SrMoS4 (space group I4_1/amd, no. 141), +3% biaxial strain in the (001) plane | HSE | unit-cell edge length a: 9.895 angstrom | c-axis length: 7.543 angstrom | calculated density: 2.804 g cm⁻³ | average nearest-neighbour interatomic distance: 2.318 angstrom | shortest Mo–neighbor distance in the first coordination shell: 2.173 angstrom | maximum first-shell bond length around molybdenum: 2.173 angstrom
TaW4MoN6 (space group P3m1, no. 156) | r²SCAN | unit-cell edge length a: 2.953 angstrom | c-axis length: 19.02 angstrom | calculated density: 12.67 g cm⁻³ | average nearest-neighbour interatomic distance: 1.982 angstrom
TiNi5As (space group P4/mmm, no. 123) | r²SCAN | density of states within about 0.2 eV of the Fermi energy: 0.444 states/eV per atom
Cu2FeAlO4 (space group P-31m) | rigid-ion Morse (force field) | highest zone-center phonon frequency of the computed cell: 954.5 cm^-1 | configurational energy (P-3m1 ordering taken as zero): -13.08 meV/atom